crystal & space group & case & method & result \\
\hline
hexagonal yttrium ruthenium gallium germanide Y₃RuGa₃Ge₂ & P6̄2m & - & v2-sregTM & D(E) averaged from about 0.2 eV below to about 0.2 eV above E_F 0.343 states/eV per atom \\
trigonal B₄NP₂Sb & P3m1 & - & PET-OMat-S (machine-learned potential) & lowest zone-center optical phonon frequency (negative if imaginary) 77.39 cm⁻¹ \\
orthorhombic FeCoNi intermetallic & Amm2 & - & DFT (PBEsol) & mean atomic volume 10.6 Å³ per atom \\
orthorhombic ZrPd₆Ga intermetallic & Cmmm & Cmmm atomic arrangement & HSE06 hybrid DFT & computed band-gap energy 0.00 eV \\